With SCAN+rVV10, we obtain for Cd4 Fe1 O1 Se3 Te1 (No. 1) (remark: doubtful: it includes the strain energy of another functional's geometry) a mixing energy relative to Cd$_{4}$FeOSe$_{4}$ and Cd$_{4}$FeOTe$_{4}$ in the I-4 structure of 4.773 meV/atom.